Simulation summary

compound  symmetry  method  valence-band separation Ev1 − Ev2 [eV]
cubic Rb2KScF6  -  DFT-r2SCAN  0.00
CaYCuS3  Cmcm  DFT-r2SCAN  0.00